First-principles data

Crystal, Symmetry, Case, Method, Remark, Result
"O vacancy defect near the polar-face SiO₂/4H-SiC interface, model no. 3", -, "2.3 Å into amorphous SiO₂ from interface 2 (C face, (000-1), of 4H-SiC), site bonded to 2 Si", HSE06 hybrid DFT, one site in one model, "net spin magnetic moment in charge state +1 1 μB; shortest Si···Si separation across the vacancy, charge state +1 3.80 angstrom; largest atomic Hirshfeld spin population, on Si, charge state +1 0.65 μB"
amorphous ternary oxide containing gallium and zinc in a mole ratio of 1 to 5, -, "Zn atom (with a share of the trapped electrons; neighbours O at 1.99, 2.15 and 2.16 Å; nearest metal Zn at 2.76 Å; 1.79 Å from the defect) at an O vacancy (charge 0; the missing O was bonded to 4 Zn; nearest metals Zn at 1.5 Å, Zn at 1.8 Å, Zn at 1.9 Å, Zn at 2.5 Å and Zn at 3.3 Å)", LAK on r2SCAN geometries, such values missed their lab check; a learned potential made the glass, C_Q(⁶⁷Zn) 19.5 MHz; quadrupolar asymmetry 0.76
entrance-channel complex of the gas-phase Hf(CH₃O)₄ + CH₃CH₂OH → Hf(CH₃CH₂O)(CH₃O)₃ + CH₃OH protolysis, -, singlet spin state, ωB97X-D3(BJ), -, H–O distance (bond formed in the reaction) 2.04 angstrom; Mayer bond order (MBO) of the H–O bond created during the reaction 0.04
gaseous Mn(OAc), -, name: (acetato)manganese, binary-encounter-Bethe (BEB) theory on G0W0 levels//ωB97X-D3(BJ), not checked against measurements, σ_max (total electron-impact ionization) 11.6 Å²; position of the maximum in the electron ionisation cross-section 86 eV
clean α-Al₂O₃(0001), -, "ligand transfer O* + COF2 → O-COF* + F*, which hands F to a top Al atom (originally bonded to 3 O), cell area 1.37 nm²", RPBE//r2SCAN+rVV10, not checked against measurements, "energy of adsorption before the reaction step (negative if bound) -0.32 eV; reaction energy relative to the separated reactants -1.59 eV; product energy relative to the isolated reactants, at the most favourable site found -2.31 eV"
ZnTe, F-43m, "S on Te's site at the perfect screw dislocation, Burgers vector 1/2⟨110⟩, line along ⟨110⟩, lowest core structure found, one defect per 17.3 Å of line", dielectric-dependent r2SCAN hybrid on r2SCAN geometries, the same calculation in r2SCAN missed its lab check in Si, "defect–dislocation binding energy for q = 0, positive for attraction 0.29 eV"
the gas-phase oxidative addition Ir(EtCp)(CO) + NH3 → IrH(EtCp)(NH2)(CO), -, -, ωB97M-V//ωB97X-D3(BJ), this method missed its lab check on transition metals' reaction enthalpies; strong spin-orbit coupling is left out, ΔH_rxn at 298 K -141.6 kJ mol⁻¹; free enthalpy of reaction ΔrG at 100 °C and 1 bar -76.7 kJ mol⁻¹; free enthalpy of reaction ΔrG at 200 °C and 1 bar -59.4 kJ mol⁻¹; free enthalpy of reaction ΔrG at 300 °C and 1 bar -42.3 kJ mol⁻¹; free enthalpy of reaction ΔrG at 400 °C and 1 bar -25.4 kJ mol⁻¹
monoclinic HfO2, P21/c, "Sn on Hf's site next to interstitial Cu, charge 0, spin 1/2, about C1 symmetry, nucleus: O with 3 Hf at 2.12 to 2.26 Å and 1 Sn at 2.21 Å, 2.21 Å from the atom with the most spin", HSE06 hybrid DFT, this charge is never the stable one, ¹⁷O principal hyperfine coupling constant (smallest in magnitude) -51.8 MHz; intermediate-magnitude principal value of the ¹⁷O hyperfine tensor -52.1 MHz; oxygen-17 hyperfine interaction tensor eigenvalue farthest from zero -73.3 MHz; core-polarization contribution to the ¹⁷O isotropic hyperfine coupling constant 4.89 MHz
Si monovacancy near the interface between HfSiO₄ and Si(001), -, "1.8 Å inside the Si at interface 1, the upper (001) face against HfSiO₄, a site bonded to 4 Si, Fermi level at Si VBM, with Si as reservoir", r2SCAN meta-GGA, one site in one model; a nearby site is lower; a lower state of another sort isn't counted; the defect moves or rebonds away from this site; not checked against measurements, ΔHf (q = +2) 2.67 eV
"hydroxylated α-cristobalite SiO₂(101) (single silanols, 4.9 OH/nm²)", -, "band of the O-H stretch of OH bonded to Hf (the highest in wavenumber of 3 such; one mode per cell) at the reacting site before the step Hf-O-H* + SiMe3(NMe2) → Hf-O-SiMe3* + HNMe2 (earlier: HfCl4 binds at O-H and loses Cl as HCl, then H2O replaces the grafted group's Cl with OH, releasing HCl (three times)), simulation cell of 1.6 nm²", rev-vdW-DF2, such values missed their lab check in r2SCAN+rVV10, vibrational frequency in the harmonic approximation 3804 1/cm
an O vacancy near the interface of Al2SiO5 on GaN(0001), -, "2.6 Å into the amorphous Al2SiO5 from interface 1, the Ga face, (0001), of GaN against Al2SiO5, at a site bonded to 2 Si, Fermi level at the VBM of GaN, against O2 molecules", r2SCAN meta-GGA, one site in one model; not converged with the cell's size; not checked against measurements, ΔHf (q = +1) 4.03 eV
reaction H₂O + Ge(OH)₂(GeH₃)(OGeH₃) → GeH₃(OH) + Ge(OH)₃(GeH₃) in aqueous solution, -, "un-ionized molecules at 1 M in pure water, without explicit solvation", ωB97M-V/C-PCM//B3LYP-D4, checked against only a few measurements, change in Gibbs energy on reaction at 25 °C -2.5 kJ mol⁻¹
4H-SiC, P63mc, "vacancy of Si next to interstitial O, on the hexagonal site of Si, net spin 1 μB at charge +1 and 0 μB at charge 0", DD-r2SCAN, "the same atoms are lower as another defect; the spin is unsure; may be a broken-symmetry spin state; the carrier changes its orbital on the way; such barriers missed their lab check, and real ones can be far lower", "ΔEb for hole capture, q = 0 (classical, from potential energy curves along the configuration coordinate) 0.12 eV"
atomic I adsorbed on Si-terminated MnP-type RhSi(011) (axes b < a < c) precovered with 4.4 PF3 per nm², -, A = 1.58 nm², rev-vdW-DF2, this method missed its lab check on clean surfaces, "adsorbate binding energy (negative = attractive) -2.20 eV; change in adsorbate binding energy from the clean surface (positive = weakened, negative = strengthened) 0.37 eV"
amorphous In-Ga-Zn oxide (In:Ga:Zn = 2:2:1), -, "O atom (neighbours Ga at 1.83 Å (which has 4 O), Zn at 1.99 Å (4 O), In at 2.18 Å (6 O)), defect-free, quenched sample 8, 1 eV broadening, energy scale calibrated to ZnO's measured peak", r2SCAN with half a core hole, such values missed their lab check; a learned potential made the glass, "O K-edge XANES onset energy at σ = 0.25 Mb 531.74 eV; normalized first moment of the O K-edge XAS spectrum over 528–548 eV 538.71 eV; O K-edge XANES peak energy (peak 1 of 2) 536.1 eV; E_peak (O K-edge XAS, 2nd of 2 peaks) 538.4 eV"
galena (lead monosulfide), Fm-3m, barium replacing lead, HSE06 hybrid DFT, this method missed its lab check, only stable charge state 0.00 e